exposed (100) plane of delta-phase ZnCl2, top Zn atom (originally bonded to 4 Cl) carrying 2 CO, cell area 1.82 nm² | r²SCAN+rVV10 (remark: a state may be metastable) | Zn Bader charge: 1.24 e | sum of the Bader charges of the ligands: 0.05 e | displacement of the Zn atom away from the surface: 0.65 Å | shortest Zn–surface bond length: 2.29 Å | number of surface atoms still bonded to the Zn atom: 3
clean wurtzite ZnO(10-10) surface, top Zn atom (originally bonded to 3 O) carrying 2 OCH3 (the surface has 2 H on its O atoms), cell area 1.34 nm² | r²SCAN+rVV10 | Zn Bader charge: 1.32 e | sum of the Bader charges of the ligands: -1.31 e | displacement of the Zn atom away from the surface: 0.37 Å | shortest Zn–surface bond length: 1.95 Å | number of surface atoms still bonded to the Zn atom: 2
clean GaN(10-10), reaction Zn (adatom) + Ga (top layer) → Zn (top layer) + Ga (adatom) (incorporation of an adatom), 1.32 nm² cell | r²SCAN+rVV10 | Bader charge of the Zn atom (as an adatom): 0.34 e | Bader charge of the Zn atom (in the top layer): 1.08 e
rutile GeO2 [P42/mnm], Zn incorporated on the Ge sublattice (Zn(Ge)) | DFT (r2SCAN) | Q_Bader(Zn), q = -2: 1.43 e
cubic Y2O3 [Ia-3], interstitial Zn | DFT (r2SCAN) (remark: the guest may have taken a host atom's site) | Q_Bader(Zn), q = -2: -0.85 e
ZnF2(110) slab with one more ZnF2 unit, added Zn atom (originally bonded to 5 F) carrying 1 hfac (the surface has 1 F fewer), cell area 1.65 nm² | r²SCAN+rVV10 | Zn Bader charge: 1.48 e | sum of the Bader charges of the ligands: -0.69 e | displacement of the Zn atom away from the surface: 0.25 Å | shortest Zn–surface bond length: 1.91 Å | number of surface atoms still bonded to the Zn atom: 4
alpha-GeTe, Zn interstitial defect (Zn(i)) | r²SCAN+rVV10 | Q_Bader(Zn), q = +2: 0.51 e | Q_Bader(Zn), q = 0: 0.44 e
wurtzite GaN [P63mc], Zn interstitial defect (Zn(i)) | DFT (r2SCAN) | Q_Bader(Zn), q = +2: 1.06 e | Q_Bader(Zn), q = 0: 0.42 e
2H-WSe2, Zn incorporated on the W sublattice (Zn(W)) | r²SCAN+rVV10 (remark: this charge state isn't settled) | Q_Bader(Zn), q = 0: 0.83 e | Q_Bader(Zn), q = -1: 0.85 e | Q_Bader(Zn), q = -2: 0.85 e